DFT results

1. CrFe3Te4 (space group P-43m): OFR2 (remark: doubtful) DOS near E_F (about ±0.2 eV) 1.308 states/eV per atom, spin polarisation in the vicinity of the Fermi level -37.76 %, largest single-site spin moment (m_max) 2.874 Bohr magnetons
2. Pb3CdSe2Te2 (space group R-3m, no. 166): SevenNet-0 (machine-learned potential) elastic stiffness coefficient c44 26.72 GPa, Voigt-Reuss-Hill Poisson ratio ν_VRH 0.339, v_L (polycrystal) 2.846 km s⁻¹, transverse wave speed c_T in a polycrystalline solid 1.403 km s⁻¹, elastic Debye temperature θ_D 149.9 K
3. LiHg2AlSe4 (space group I-4, no. 82): HSE12+SOC volume 26 Å^3/atom
4. perovskite potassium zinc fluoride, (110) biaxial strain, ε = +2.4%: DFT-PBEsol m_e* 0.44 m_0
5. VCoNiSi3 (space group R3m, no. 160), +2.25% axial strain in the [1-100] direction: SevenNet-0 (machine-learned potential) elastic strain energy 2.724 meV atom⁻¹, axial stress under uniaxial loading (tensile positive) 2.978 GPa
6. ordered Cd0.5Zn0.5Te (space group P3m1, no. 156): DFT-PBEsol volume 31 Å^3/atom
7. TeBr (space group C2/m, no. 12): HSE06@PBE computed band gap 1.4 eV
8. LaF3 (space group P63/m): PET-OMat-S+D3(BJ) (machine-learned potential) elastic stiffness coefficient c44 33.13 GPa, Voigt-Reuss-Hill Poisson ratio ν_VRH 0.341, v_L (polycrystal) 3.843 km s⁻¹, transverse wave speed c_T in a polycrystalline solid 1.887 km s⁻¹, elastic Debye temperature θ_D 248.3 K [observed: LaF3 (P-3c1): Poisson's ratio 0.32; LaF3 (hexagonal, P-3c1): Debye temperature 392 K]
9. Hg5ZnS2Te4 (space group P3m1, no. 156): DFT-PBEsol elastic stiffness coefficient c44 12.88 GPa, Voigt-Reuss-Hill Poisson ratio ν_VRH 0.357, v_L (polycrystal) 2.982 km s⁻¹, transverse wave speed c_T in a polycrystalline solid 1.407 km s⁻¹, elastic Debye temperature θ_D 151.2 K
10. C7H3F2N (space group P21/m, no. 11), 4 GPa: PET-OMAD-S+D3(BJ) (machine-learned potential) lowest ω_opt(Γ) (< 0 if imaginary) 35.27 cm⁻¹
11. Na5HCl4 (space group I4/mmm, no. 139): DFT-PBEsol hole effective mass (harmonic mean over directions) 2.860 m_0, shear modulus (VRH average) 15.45 GPa, modulus of elasticity (Hill average) 38.46 GPa, elastic stiffness coefficient c11 44.75 GPa, elastic stiffness coefficient c12 19.94 GPa
12. ScOBr (space group C2/m): SCAN+rVV10 (remark: doubtful) hole effective mass (harmonic mean over directions) 1.313 m_0
13. RuZrVN2 (space group R3m, no. 160): DFT (LDA) DOS near E_F (about ±0.2 eV) 0.712 states/eV per atom, spin polarisation in the vicinity of the Fermi level 14.13 %, largest single-site spin moment (m_max) 0.982 Bohr magnetons
14. SbAs3Te6 (space group P21/m, no. 11), (001) biaxial strain, ε = +3.6%: DFT-HSE06 maximum first-shell bond length around tellurium 3.536 Å, relative change in the (001) interplanar spacing -5.199 %
15. Pd6AuCu (space group P4/mmm, no. 123): r2SCAN+SOC (remark: doubtful) DOS near E_F (about ±0.2 eV) 1.014 states/eV per atom
16. C28H18P6 (space group P-1, no. 2): DFT (LDA) (remark: doubtful) m_e* 0.62 m_0